Cu₅Ga₃Te₆I₂ (space group I-43m) / r2SCAN+rVV10 / volume per atom 26.9 Å³/atom
Ta₂MoTe₂S₄ (space group R-3m) / r2SCAN+rVV10 / crystal density 7.30 g/cm3 / energy above the convex hull of competing phases 40 meV/atom / cohesive energy 5.33 eV atom⁻¹ / density of states at the Fermi energy 0.64 per eV per atom
Na₂Si₂O₅ (space group I4cm) / DFT (r2SCAN) / crystal density 2.15 g/cm3 / energy above the convex hull of competing phases 86 meV/atom / cohesive energy 5.50 eV atom⁻¹; vs lab value: Na2Si2O5 (amorphous): density = 2.486 g/cm³
(001)-oriented GeAs surface (space group C2/c) / DFT (r2SCAN) / E_vac − E_VBM 5.44 eV
(110)-oriented Cu₂NiAl surface (space group P4/mmm), non-spin-polarized / DFT (r2SCAN) / work function Φ 4.60 eV
AgNiF₆ (space group P-1) / r2SCAN+U+rVV10 / bulk modulus 51 GPa
Co₅ZnAl₄ (space group P4/mmm) / DFT (r2SCAN) / volume per atom 11.4 Å³/atom
Sc2As (space group I4/mmm) / DFT (r2SCAN) / volume per atom 19.9 Å³/atom
Au₃Al₈ (space group Cmmm) / DFT (r2SCAN) / G-modulus 31 GPa / Young modulus 85 GPa
(20-21)-oriented MnRu₃ surface (space group P6₃/mmc) / DFT (r2SCAN) / work function Φ 4.73 eV
Ag₆AuSc₅(SeO₄)₁₂ (space group C2/m) / hybrid DFT (HSE06) / calculated bandgap energy 1.61 eV
Pb₂MgCdTe₂O₁₂ (space group P-3) / hybrid DFT (HSE06) / calculated bandgap energy 2.61 eV